Computed values

rev-vdW-DF2//r²SCAN+rVV10 run on non-crystalline Al2O3 with 7.2 surface OH groups per square nanometer, reaction O-[C5H15N2Si]* + MoCl5 → O-MoCl4* + [C5H15N2Si]Cl at a full inhibitor layer of tris(dimethylamino)(methyl)silane (bound by SiMe(NMe2)3 + H* → SiC5H15N2* + C2H7N; 1.8 per nm²), 1.11 nm² cell (remark: not checked against measurements; an unconfirmed saddle; one patch of a glass that a learned potential made; the adsorbed precursor is ionized, so this holds only at about one per cell; the slab has a lower form) finished: activation energy from the adsorbed state = 1.33 eV
HSE06-D3(BJ)//r²SCAN+rVV10 with a CCSD(T) cluster correction run on fluorine-passivated Si(100)-2×1 surface with one fluorine atom on each dimer atom, etch step (*O)2(*SiF)SiF + HF(g) → (*O)(*SiF)SiF2 + *OH (HF breaking the Si-O back bond; O inserted in two of its back bonds), 1.18 nm² cell (remark: r2SCAN+rVV10 missed its lab check on barriers) finished: activation barrier relative to the adsorbed reactants = 1.02 eV, transition-state energy relative to the separated reactants = 0.79 eV, energy barrier for the reverse reaction = 1.18 eV, overall reaction barrier, taken as the greatest climb from any state to one after it = 1.02 eV